Computed values

| Compound | Symmetry | System | Functional | Remark | Result | observed |
|---|---|---|---|---|---|---|
| MnMgCu9KSb4S13 | C2, No. 5 | - | HSE06 | - | E_f -0.50 eV atom⁻¹ | - |
| LuBa2BO2N2 | C2/m, No. 12 | (111) surface plane | r²SCAN | - | ionization potential 2.57 eV | - |
| Ta2ZrC | Cmmm, No. 65 | (100) surface plane | BEEF-vdW, on RPBE's structures | - | E_ads(H) from BEEF-vdW -1.08 eV | - |
| CdSc2YN | P4/mmm, No. 123 | - | r²SCAN | - | net spin moment 0.00 μ_B/atom | - |
| Zr6ON2 | Pnnm, No. 58 | - | r²SCAN | - | atomic volume 16.1 A^3/atom | - |
| KAgMo3O10 | Pnma | - | r²SCAN+U | - | atomic volume 14.1 A^3/atom | - |
| G-phase Ni16Sc6Ge7 | - | - | r²SCAN | the magnetic order is undecided | maximum local magnetic moment 0.04 Bohr magnetons; spontaneous magnetization 0.03 T; magnitude of the spin polarization at the Fermi level 1 %; FM stabilisation energy against the most favourable competing order 3 meV per magnetic atom | - |
| LiLa4Ni | F-43m | - | r²SCAN | - | maximum local magnetic moment 0.02 Bohr magnetons; spontaneous magnetization 0.01 T; magnitude of the spin polarization at the Fermi level 1 % | - |
| TlAgCd2Se4 | I-42m | - | r²SCAN | - | atomic volume 29.1 A^3/atom | - |
| TeO3 | R-3c | - | r²SCAN | - | E_f -0.93 eV atom⁻¹ | formation enthalpy = -348 kJ/mol (298 K) |
| Lu3La2Na | P-6m2, No. 187 | - | r²SCAN | the magnetic order is undecided | net spin moment 0.11 μ_B/atom | - |
| BiCaRb4I3 | P4/nmm, No. 129 | - | r²SCAN+rVV10 | - | E_f -1.41 eV atom⁻¹ | - |
| Li4Cu2SbAsS8 | P1 | - | r²SCAN | - | net spin moment 0.00 μ_B/atom | - |
| zinc silicon nitride | P-4m2, No. 115 | - | r²SCAN | - | atomic volume 10.2 A^3/atom | - |
| Ir3RuTe8 | P-3m1, No. 164 | - | r²SCAN | - | atomic volume 25.0 A^3/atom | - |
| AlCsSi2As4 | P2, No. 3 | - | r²SCAN | - | calculated band gap 0.63 eV | - |
| half-Heusler BiNiZr | - | - | r²SCAN | - | atomic volume 20.2 A^3/atom | - |
| NbLa2LiO6 | P2_1/c, No. 14 | - | r²SCAN | - | crystallographic density Dx 6.10 g/cm³; decomposition energy (negative if stable) 5 meV per atom; cohesive energy 6.61 eV atom⁻¹ | - |
| ordered In0.5Ga0.5Sb | Pmc2_1, No. 26 | - | r²SCAN+rVV10 | - | atomic volume 31.4 A^3/atom | - |
| Rh6Na11KF36 | P321, No. 150 | (0001) surface plane, alternative slab cut | r²SCAN | may be polar | surface energy 0.41 J m⁻² | - |
| gallium monoselenide | P-3m1, No. 164 | - | vdW-DF-cx | - | crystallographic density Dx 5.04 g/cm³; decomposition energy (negative if stable) 5 meV per atom | GaSe (hexagonal, P63/mmc): density = 5.03 g/cm³ |
| ordered Cd0.25Zn0.75O | Pmn2_1, No. 31 | - | r²SCAN+rVV10 | - | crystallographic density Dx 6.09 g/cm³; decomposition energy (negative if stable) 32 meV per atom; cohesive energy 3.74 eV atom⁻¹ | - |
| Hf2Lu3N4 | P-3m1, No. 164 | - | r²SCAN | - | modulus of rigidity 143 GPa; elastic modulus (E) 343 GPa | - |
| TlSbO3 | Fd-3m, No. 227 | - | r²SCAN+rVV10 | - | crystallographic density Dx 8.41 g/cm³; cohesive energy 4.12 eV atom⁻¹ | - |
| Ti7NiO16 | P2_1/m, No. 11 | - | r²SCAN | - | bulk modulus 193 GPa | - |
| Pd7Ni5 | C2/m, No. 12 | (310) surface plane | r²SCAN | - | surface energy 1.57 J m⁻² | - |
| Hf3Y3LaN8 | Cmc2_1, No. 36 | - | r²SCAN | - | crystallographic density Dx 8.43 g/cm³; decomposition energy (negative if stable) 21 meV per atom; cohesive energy 6.81 eV atom⁻¹ | - |
| In8W7Se22 | P-6 | - | r²SCAN | - | net spin moment 0.00 μ_B/atom | - |
| Al16PdPb7Se16S16 | P2, No. 3 | - | HSEsol | - | crystallographic density Dx 4.69 g/cm³ | - |
| Zn7Mg3Li10N10 | C222, No. 21 | - | r²SCAN | - | atomic volume 9.7 A^3/atom | - |
| RhY4Se3 | I4/mmm, No. 139 | - | r²SCAN | - | atomic volume 24.3 A^3/atom | - |
| In2Ti2Nb2N3 | P-3m1 | - | r²SCAN | - | modulus of rigidity 100 GPa; elastic modulus (E) 253 GPa | - |